{"formula": "ordered Ba0.5Sr0.5Hf0.5Zr0.5O3", "sg": "P2/m", "xc": "DFT-LDA", "remark": "doubtful: the result may have an error that comes from the set-up or the analysis", "mean electron mass [m_e]": 0.49}